Calculated properties

HSE06 predicts that delafossite AgO2Tm (remark: 4f moments left out) has a magnetic moment of 0.00 μB per atom. HSE06+D3 gives Ba2CaC6O6N6 (space group R-3) a magnetic moment of 0.00 μB per atom. r2SCAN predicts that CrMnSc (space group Amm2, #38) has a magnetic moment of 0.00 μB per atom. r2SCAN+U gives LaNiO6RuSr (space group Pc, #7) a magnetic moment of 0.00 μB per atom. r2SCAN+rVV10 gives CoGe2Zr (space group Cmcm, #63) a magnetic moment of 0.00 μB per atom. r2SCAN+rVV10 gives CsCl-type AlSc a magnetic moment of 0.00 μB per atom. r2SCAN gives FeGaMn (space group P3m1, #156) a magnetic moment of 1.99 μB per atom. r2SCAN+rVV10 predicts that BaCdK2P2 (space group Pmc21, #26) has a magnetic moment of 0.00 μB per atom. r2SCAN predicts that InNa6Sn2 (space group Cmcm, #63) has a magnetic moment of 0.00 μB per atom. HSEsol predicts that low-temperature argyrodite Cu8GeS6 has a magnetic moment of 0.00 μB per atom. r2SCAN predicts that La3SbO7 (space group Cmcm) has a magnetic moment of 0.00 μB per atom. r2SCAN gives FeCoGa (space group P-3m1) a magnetic moment of 1.31 μB per atom. r2SCAN gives Ni4Sc3Si4 (space group Immm, #71) a magnetic moment of 0.00 μB per atom. HSE06 gives Ag2BiO3 (space group Pnn2, #34) a magnetic moment of 0.00 μB per atom. r2SCAN+rVV10 gives ottemannite Sn2S3 (space group Pnma) a magnetic moment of 0.00 μB per atom. r2SCAN gives VCo7 (space group Fm-3m) a magnetic moment of 1.22 μB per atom.